At the rev-vdW-DF2 level, the transition state for diffusion of F into the W(100) surface (1.2 F atoms/nm², between its most stable site on the surface and that up to 2.15 Å deep) shows a largest displacement of a host atom of 0.94 Å and a strain energy of the host lattice of 2.86 eV.